Simulation summary

compound; symmetry; case; functional; remark; result
SiO2 on Si(110); -; Si dangling bond (backed by three Si, a centre of the Pb family) near the interface, 0.9 Å into the Si from interface 1, total charge 0, reaction: Si• + H2 → Si-H + H; HSE; "one path at one site in one model; the released atom ends up bonded, not free; this method missed its lab check"; "energy of the initial state with respect to the neutral dangling bond plus free H2 0.30 eV; energy of the transition state with respect to the neutral dangling bond plus free H2 1.28 eV; energy of the reaction-path end point relative to the neutral dangling bond and H2 at infinite separation 0.40 eV; energy of the separated products relative to the separated reactants 1.09 eV"
fragmentation of gaseous Sn(NH2)3 into Sn(NH2)2 and NH2⁻ upon electron capture; -; -; PBE0-D3(BJ)//ωB97X-D3(BJ); not checked against measurements; thermochemical onset at 0 K 0.72 eV
hydroxylated β-Ga2O3(010) with 5.8 terminal and 5.8 bridging OH/nm²; -; reaction OH* + MeSO3H → O3SMe* + H2O (surface group's replacement), 1.37 nm² cell; r2SCAN+rVV10; -; interatomic distance of the newly created Ga-O bond in the reaction product 1.93 Å
amorphous In-Ga oxide (In:Ga = 1:1); -; "O atom (bonded to 1 In and 2 Ga; 3.22 Å from the defect) at an O vacancy holding one H (charge -1; as H on metal; the missing O was bonded to 2 In and 1 Ga; nearest metals In at 1.8 Å, In at 2.1 Å, Ga at 2.1 Å, In at 3.7 Å and Ga at 3.7 Å)"; HSE06 on r2SCAN geometries; "such values missed their lab check; a learned potential made the glass; metals trap two of the electrons, and in HSE06 such forms are almost never as stable as charge +1"; ¹⁷O C_Q 5.23 MHz
Si52N56H16 supercell representing Si-rich amorphous SiN:H with 13 at% H; -; reaction Si-N + H2 → Si-H + H-N of one molecule with one Si-N bond, at one 1.71 Å bond picked as typical, with the attacked Si bonded to 4 N, and the leaving N to 3 Si at angles of 105° and 117° to the bond; r2SCAN on r2SCAN+rVV10 geometries; "the same calculation in r2SCAN+rVV10 missed its lab check on reaction energies; the glass is a bond-switching model; the attacked bond doesn't fully break"; product-state energy with the free molecule plus empty glass as the zero of energy (negative = more stable) 1.23 eV
Si(100)-(2×1):Cl with Cl–Si–Si–Cl dimers; -; "C atom (in C4H8O; bonded to 3 H and C) of reacted butanal (inserted into a surface Si-Si bond), coverage 0.85 per nm²"; HSE06 ΔSCF on r2SCAN+rVV10 geometries; "not checked against measurements; other products may be lower"; core-level C 1s binding-energy shift (relative to C bonded to 3 H and C in gaseous butanal) -0.85 eV
reaction Al(iPr-amd)I* → Al(iPr-amd)* + I* on Al-terminated θ-CuAl2(001); -; iPr-amd: N,N'-diisopropylacetamidinate; r2SCAN+rVV10//rev-vdW-DF2; this method puts whole depositions too far uphill; reaction energy for separately adsorbed reactants and products -0.06 eV
CH3NCO* fragmentation step giving CH3N* + CO* on an Ru(10-11) slab; -; -; optB88-vdW//rev-vdW-DF2; not checked against measurements; reaction energy for separately adsorbed reactants and products -1.19 eV
m-HfO2; -; substitutional Fe impurity at the Hf site (Fe_Hf), in its lowest form at each charge; r²SCAN; "the spin is unsure; the supercell may bias an open shell's anisotropy; not checked against measurements"; "minimum principal component of the elastic dipole tensor for q = 0 (positive = expansive) -10.2 eV; intermediate eigenvalue of the elastic dipole tensor in charge state 0 (positive for lattice expansion) -4.4 eV; maximum eigenvalue of the elastic dipole tensor P_ij for q = 0 (positive = expansive) 0.3 eV"
an extra Na atom in amorphous SrTiO3; -; charge +1, mean over cells; r2SCAN+rVV10 on r2SCAN geometries; "not checked against measurements; a learned potential made the glass"; E_m for migration 10 Å away from the lowest-energy site 1.66 eV
bixbyite In2O3; Ia-3; Zr on In's site next to a vacancy of In, in the lowest form on its migration path; GGA-PBEsol; "a rival form or path lies close; not checked against measurements"; "relaxation volume in charge state -2 with the Fermi level at the valence band maximum 3.8 Å^3; defect relaxation volume in charge state -2 at E_F = E_CBM -6.8 Å^3"
hcp Ru(0001) / 1 atomic plane of bcc Ta(110) / hcp Ru(0001) junction; -; listed from the bottom up, matched at 11:9:11 surface cells, strained by up to 0.1%, each crystal's close-packed rows turned from the last one's by 5° then 5°; GGA-PBEsol; "the same calculation in r2SCAN missed its lab check; an idealized interface"; W_ad of the Ta/upper Ru interface 5.64 J/m^2
reaction Ir(hfac)* → Ir(CF3C(O)CC(CF3)O)* + H* on Ir(211); -; hfac: hexafluoroacetylacetonate; r2SCAN+rVV10//rev-vdW-DF2; the same calculation in rev-vdW-DF2 missed its lab check; energy barrier for the surface reaction from the adsorbed initial state 0.72 eV
gaseous IrH(NH2)Cl3; -; -; ωB97X-D3(BJ); a ground state's spin is unsure; magnitude of the dipole moment 3.46 D
polar orthorhombic (Pca21) Hf0.5Zr0.5O2 with N on 1.56% of the anion sites and F on 1.56% of the anion sites; -; stress-free, one quasi-random Hf16Zr16O62NF cell; r2SCAN+rVV10; -; "mean static relative permittivity at constant strain 22.6; ε_a at fixed strain (static, long axis) 19.9; κ along b (static, fixed strain) 24.1; ε_cc(0) at fixed strain, c being the polar axis 23.8"
hydrogenated amorphous SiCN with 21 atomic percent hydrogen (simulated as Si46N32C26H28); -; reaction Si-C + H2O → Si-OH + H-C of one molecule with one Si-C bond, at one 1.9 Å bond picked as typical, with the attacked Si bonded to 2 N and 2 C, and the leaving C to 2 H and 2 Si at angles of 107°, 110° and 112° to the bond; PBE0-D3(BJ) on r2SCAN+rVV10 geometries; "the same calculation in r2SCAN+rVV10 missed its lab check on reaction energies; the glass is a bond-switching model; this glass's gap and easiest reactions may be those of defects"; product-state energy with the free molecule plus empty glass as the zero of energy (negative = more stable) -0.69 eV
amorphous Al2O3 with 7.2 OH per nm²; -; "surface Al atom (bonded to 4 O, and to O of the adsorbate; 1.5 Å below the adsorbate-free surface's top heavy atom) beside reacted HCHO (turned into CH3O2 (with OH from the slab, on Al)), coverage 0.90 per nm²"; r2SCAN ΔSCF on r2SCAN+rVV10 geometries; "one small patch, and a learned potential made the glass; the surface is metastable, as it has a lower form; its calibration, in a metal, may not carry over; other products may be lower"; Al 2p3/2 core-level binding energy (CLBE, from the surface's pre-adsorption vacuum level, aligned to one measured peak) 79.65 eV
AlH2Cl adsorbed on the W (110) facet; -; -; RPBE//rev-vdW-DF2; "the same calculation in rev-vdW-DF2 missed its lab check; some starts fell apart, so it may be short-lived"; "E_ad (negative = bound) -2.89 eV; reaction energy of formation from solid aluminum, gaseous HCl and gaseous H2 -3.10 eV"
[Cr(OH)2(H2O)4]⁺(aq); -; octahedral, quartet; ωB97M-V/SMD//B3LYP-D4 with no outer waters; -; "E_HOMO -9.792 eV; LUMO energy level (E_LUMO, potentially a diffuse state) 0.478 eV; continuum solvation energy -345.9 kJ mol⁻¹; electric dipole moment with respect to the center of mass 4.57 D"
amorphous SiO2 with 4.1 OH/nm²; -; "Mo(CO)6 adsorbed on a full inhibitor layer of 1,2,4-triazole (bound by triazole + OH* → C2H2N3* + H2O; 3.4 per nm²), 1.45 nm² cell"; r2SCAN+rVV10; "one patch of a glass that a learned potential made; the slab has a lower form"; "closest O···H contact, O of the molecule to H of an inhibitor 2.62 Å; precursor Mo height above the top non-hydrogen atom of the undisturbed layer 1.3 Å; net Bader charge of the adsorbed molecule -0.02 e"
Al-doped rutile TiO2 with 2 Al replacing Ti and 1 O vacancy per 16 formula units; -; lowest arrangement found, (001) film at 0% biaxial strain, space group Fmm2, the ideal rutile cell's axes a ≤ b; PBEsol on r2SCAN+rVV10 geometries; this method missed its lab check; "electronic dielectric constant along a 6.22; high-frequency relative permittivity ε_∞ in the b direction 6.22; c-axis electronic dielectric constant 7.68"
CuAu-I ordered InGaAs2; -; Mg_i diffusion, an ordered alloy, path: the lowest for long-range travel within one plane, charge +2; HSE; "a rival form or path lies close; not checked against measurements"; "pressure derivative of the migration barrier, dE_m/dP 3.2 Å^3; ∂E_m/∂ε_biax in the (001) plane, tensile strain positive -18 meV/%; (∂E_m/∂ε)_min over orientations, uniaxial stress along [100] in the tetragonal setting, tension positive -15 meV/%; highest slope of migration energy versus tensile strain among orientations, uniaxial stress along [100] (tetragonal axes) -2 meV/%"
one He atom on free-standing graphene with a divacancy; -; -; transition-state theory on rev-vdW-DF2 on r2SCAN+rVV10 geometries; "not checked against measurements; rough, by a factor of ten or more; no tunnelling"; "base-10 logarithm of the membrane-crossing rate per opening in s⁻¹ from the gas phase at 1 bar and 25 °C -46.4; base-10 logarithm of the membrane-crossing rate per opening in s⁻¹ from the gas phase at 1 bar and 400 °C -16.9"
gas-phase ion-pair formation e⁻ + BMeI → BI⁻ + CH3⁺ + e⁻; -; -; ωB97M-V//ωB97X-D3(BJ); not checked against measurements; thermochemical onset at 0 K 12.16 eV